Calculations on Cr2Co [Fd-3m] (on the lattice of Cr2Ru) with r²SCAN yield a magnetic moment of 0.45 μ_B/atom.
Calculations on HfTiN2O [I4mm] with HSE06 yield a theoretical band-gap energy of 2.18 eV.
Calculations on TiMoSi2C4 [P3m1] with r2SCAN+SOC yield an E_f of 0.01 eV per atom.
Calculations on Ru2Ni4CoSi4 [P3m1] with PET-OMat-S (machine-learned potential) yield an atomic volume of 12.2 A^3/atom.